Computed values

## cubic IrAl (Pm-3m, no. 221), bound He–vacancy pair, with the vacancy on the Ir site,, He coordinated by 8 Al and 6 Ir
r2SCAN meta-GGA results
remark: the real crystal is probably full of vacancies, unlike this ideal one; rough, from a coarse k-mesh
relaxation volume ΔV_rel: -3.3 Å3

## hexagonal Ta5N6 (P63/mcm, no. 193), bound H–vacancy pair, with the vacancy on the Ta site,, energetically preferred Ta site, 1 N in the coordination shell of H
r2SCAN meta-GGA results
remark: the real crystal is probably full of vacancies, unlike this ideal one; rough, from a coarse k-mesh
relaxation volume ΔV_rel: -2.4 Å3

## HfO2 (Pca21), C on O's site next to N on O's site, in its lowest form at each charge
r2SCAN meta-GGA results
remark: not checked against measurements
relaxation volume in charge state 0: 3.0 Å3

## cubic yttrium(III) oxide (Ia-3, no. 206), Hf substituting for Y next to Ca substituting for Y (HfY–CaY), most stable configuration of each charge state
HSEsol results
remark: not checked against measurements
trace of the relaxation volume tensor for q = +1, EF at the VBM: -4.6 Å3
relaxation volume at charge +1, Fermi level at the bottom of the conduction band: -0.3 Å3

## α-aluminium oxide, O self-interstitial next to La substituting for Al (O_i–La_Al), most stable configuration of each charge state
r2SCAN meta-GGA results
remark: not checked against measurements
trace of the relaxation volume tensor for q = +1, EF at the VBM: 27.3 Å3
relaxation volume at charge +1, Fermi level at the bottom of the conduction band: 35.3 Å3

## cubic BAs (F-43m), Be on B's site next to a vacancy of B, in its lowest form at each charge
DD-r2SCAN results
remark: the spin is unsure; not checked against measurements
relaxation volume in charge state 0: 3.8 Å3
lowest (most negative or least positive) strain derivative of the formation energy among defect orientations, (001) biaxial tension, q = 0: -126 meV/%
largest (most positive or least negative) strain derivative of the formation energy among defect orientations, (001) biaxial tension, q = 0: 95 meV/%
strain sensitivity of the defect formation energy under [110] uniaxial tensile stress, signed minimum over orientations (q = 0): -69 meV/%
strain derivative of the defect formation energy for uniaxial stress along [110] (tensile strain positive), charge state 0, maximum over defect orientations: 107 meV/%

## orthorhombic Al6Re (Cmcm, no. 63), Cl substituting for Al in an off-center position, Al-8f site
r2SCAN meta-GGA results
remark: only metastable, as the same atoms are lower as a pair
Ω_rel (supercell size: 224 sites): 6.7 Å3
d_min(defect–Re): 2.44 Å
distance of the Cl defect atom from the centre of its site: 0.71 Å

## 4H-SiC (P63mc), As on Si's site next to Sc on Si's site, in its lowest form at each charge
DD-r2SCAN results
remark: not checked against measurements
trace of the relaxation volume tensor for q = +1, EF at the VBM: 11.0 Å3
relaxation volume at charge +1, Fermi level at the bottom of the conduction band: 11.5 Å3
strain derivative of the defect formation energy, dE_f/dε, for biaxial tension in the (001) plane, q = +1, EF at the VBM: -376 meV/%
strain derivative of the defect formation energy for uniaxial stress along [100] (tensile strain positive), charge state +1, EF at the VBM, minimum over defect orientations: -154 meV/%
max. dE_f/dε over orientations (uniaxial stress ∥ [100], tensile ε > 0, q = +1, EF = E_VBM): -148 meV/%

## ZB gallium monoarsenide, Ga-site vacancy next to Si substituting for As (VGa–SiAs), most stable configuration of each charge state
r2SCAN meta-GGA results
trace of the relaxation volume tensor for q = -2, EF at the VBM: -14.5 Å3
relaxation volume at charge -2, Fermi level at the bottom of the conduction band: -49.9 Å3
strain derivative of the defect formation energy, dE_f/dε, for biaxial tension in the (001) plane, q = -2, EF at the VBM: 75 meV/%
strain derivative of the defect formation energy for uniaxial stress along [110] (tensile strain positive), charge state -2, EF at the VBM, minimum over defect orientations: -2 meV/%
max. dE_f/dε over orientations (uniaxial stress ∥ [110], tensile ε > 0, q = -2, EF = E_VBM): 76 meV/%

## tetragonal rutile tin(IV) oxide, Co substituting for Sn (CoSn), most stable configuration of each charge state
DD-r2SCAN results
remark: not checked against measurements
relaxation volume in charge state 0: -10.1 Å3

## tetragonal dititanium nitride (Ti2N) (P42/mnm, no. 136), B interstitial defect (B_i), another low-lying site, B displaces N and occupies its site, adjacent to 6 Ti (host N off the lattice sites), 0.04 Å from the nearest ideal N site
r2SCAN meta-GGA results
remark: rough, from a coarse k-mesh
relaxation volume ΔV_rel: 7.9 Å3

## rhombohedral lanthanum aluminum oxide, K interstitial defect (K_i), ground-state configuration along the migration path
GGA-PBEsol results
remark: rough, as the host's stress is far from linear; a rival form or path lies close; not checked against measurements
trace of the relaxation volume tensor for q = +1, EF at the VBM: 25.8 Å3
relaxation volume at charge +1, Fermi level at the bottom of the conduction band: 24.6 Å3

## wurtzite beryllium monoxide, O-site vacancy next to Cl substituting for O (VO–ClO), ground-state configuration along the migration path
r2SCAN meta-GGA results
remark: a rival form or path lies close; not checked against measurements
trace of the relaxation volume tensor for q = +1, EF at the VBM: 9.1 Å3
relaxation volume at charge +1, Fermi level at the bottom of the conduction band: 17.0 Å3

## α-quartz silicon(IV) oxide (P3221, no. 154), Li interstitial defect next to Al substituting for Si (Li_i–Al_Si), most stable configuration of each charge state
r2SCAN meta-GGA results
remark: not checked against measurements
relaxation volume in charge state 0: 15.1 Å3
dE_f/dε for biaxial strain in the (001) plane, tension positive, q = 0: -79 meV/%
strain sensitivity of the defect formation energy under [100] uniaxial tensile stress, signed minimum over orientations (q = 0): -43 meV/%
strain derivative of the defect formation energy for uniaxial stress along [100] (tensile strain positive), charge state 0, maximum over defect orientations: -12 meV/%

## orthorhombic disilicon dinitride oxide (Si2N2O) (Cmc21, no. 36), P substituting for Si next to P substituting for Si (PSi–PSi), most stable configuration of each charge state
r2SCAN meta-GGA results
remark: the pair may not be bound; not checked against measurements
trace of the relaxation volume tensor for q = +2, EF at the VBM: -16.3 Å3
relaxation volume at charge +2, Fermi level at the bottom of the conduction band: 5.0 Å3
strain derivative of the defect formation energy, dE_f/dε, for biaxial tension in the (001) plane, q = +2, EF at the VBM: 247 meV/%
strain derivative of the defect formation energy under uniaxial tension along [100], charge state +2, Fermi level at the VBM: 114 meV/%

## ZrSiO4 (I41/amd), Y on Zr's site next to Y on Zr's site, in its lowest form at each charge
HSE06 hybrid DFT results
remark: the pair may not be bound; not checked against measurements
trace of the relaxation volume tensor for q = -2, EF at the VBM: 17.9 Å3
relaxation volume at charge -2, Fermi level at the bottom of the conduction band: 9.1 Å3
strain derivative of the defect formation energy, dE_f/dε, for biaxial tension in the (001) plane, q = -2, EF at the VBM: -310 meV/%
strain derivative of the defect formation energy under uniaxial tension along [100], charge state -2, Fermi level at the VBM: -148 meV/%